Simulation summary

CdZnCl4 [C2/m], sheet, 3 layers; RPBE+D3; CBM depth below vacuum 3.70 eV
Ga2In4SSe5, Ga_{In}^{0} defect (site 2 of 4) in a sheet, 36-atom cell; DFT (PBE) (remark: doubtful); CBM depth below vacuum 4.21 eV
rhombohedral Ge3Sn (11-20) [R3m], 6.4 Å film, hydrogen-capped; DFT (PBE); CBM depth below vacuum 3.75 eV
orthorhombic calcium selenite (1 1 0) [Pnma], 7.8 Å film; HSE06@PBE; CBM depth below vacuum 1.50 eV
monoclinic AlAsN2O (0 1 0) [Cc], 5.8 Å film; r2SCAN+D3(BJ)-ATM; CBM depth below vacuum 4.17 eV
ZrMo2O8 [P-3m1], sheet, 2 layers; DFT-LDA; CBM depth below vacuum 5.92 eV
rhombohedral tungsten(IV) sulfide, sheet, 2 layers; HSE06 hybrid DFT (remark: doubtful); CBM depth below vacuum 3.65 eV
wurtzite cadmium(II) telluride (10-10), 4.0 Å film; PBE0@PBE; CBM depth below vacuum 3.14 eV; vs expt.: CdTe (zinc blende, F-43m): electron affinity 4.3 eV
diamond cubic Si [Fd-3m], (111) surface, 12.6 Å film, hydrogen-capped; r2SCAN meta-GGA; CBM depth below vacuum 3.73 eV
Pt4S7Se, sheet; HSE06@PBE (remark: doubtful); CBM depth below vacuum 4.41 eV
rhombohedral As2Ga5PSb2 (11-20) [R3m], 4.1 Å film; DFT (PBEsol); CBM depth below vacuum 3.84 eV
portlandite (CaH2O2), sheet, 3 layers; PBE0@PBE; CBM depth below vacuum 0.54 eV
β-tellurium(IV) oxide [Pbca], sheet, 2 layers; revPBE+D3(BJ); CBM depth below vacuum 3.40 eV
beta-disodium disulfide (11-20), 11.3 Å film; DFT (PBE); CBM depth below vacuum 2.95 eV
CsNC [Amm2], (010) surface, 14.4 Å film; HSE06 hybrid DFT; CBM depth below vacuum 0.90 eV
Zn4Se2TeS [I-42m], (100) surface, 14.2 Å film; HSE06@PBE; CBM depth below vacuum 3.71 eV
zinc blende boron monophosphide (1 1 0) [F-43m], 16.0 Å film; rev-vdW-DF2; CBM depth below vacuum 5.27 eV
monoclinic Ga3Ge4Te4Tl [Cm], sheet, 1 layer; PBE0+D3(BJ) (remark: doubtful); CBM depth below vacuum 3.82 eV
trigonal trimagnesium diphosphide (11-20) [P-3m1], 8.3 Å film; DFT (PBE); CBM depth below vacuum 3.40 eV
orthorhombic ORb (1 0 0) [Immm], 12.5 Å film; DFT (PBEsol); CBM depth below vacuum 0.94 eV
Mo2S4Se2W, sheet; PBE+rVV10L; CBM depth below vacuum 3.87 eV
triclinic AsP2Sb [P1], sheet, 2 layers; PBE+D3(BJ) (remark: doubtful); CBM depth below vacuum 3.59 eV
PbZnO2 [P4mm], sheet, 4 layers; HSE06 hybrid DFT (remark: doubtful); CBM depth below vacuum 4.11 eV
Bi2OS2, sheet; HSE03; CBM depth below vacuum 3.97 eV
tetragonal CGe2O2 [I-4m2], sheet, 4 layers; HSE06 hybrid DFT; CBM depth below vacuum 5.57 eV
InAlNSb [R3m], (11-20) surface, 3.8 Å film; DFT-LDA; CBM depth below vacuum 3.90 eV
dicesium tin hexaiodide double perovskite (1 1 1), 13.9 Å film; DFT (PBE); CBM depth below vacuum 5.23 eV
2H delafossite copper indium oxide (11-20), 8.2 Å film; DFT-LDA; CBM depth below vacuum 4.54 eV
InGaS2 [R3m], sheet, 1 layer; r2SCAN+D3(BJ) (remark: doubtful); CBM depth below vacuum 4.13 eV
orthorhombic GeRuS (1 0 0) [Pmn21], 7.4 Å film; r2SCAN meta-GGA; CBM depth below vacuum 4.49 eV
monoclinic AsNb2P (0 1 0) [Pc], 14.3 Å film; DFT (PBE); CBM depth below vacuum 4.03 eV
hexagonal SSeTi [P63mc], sheet, 2 layers; DFT (PBE) (remark: doubtful); CBM depth below vacuum 5.90 eV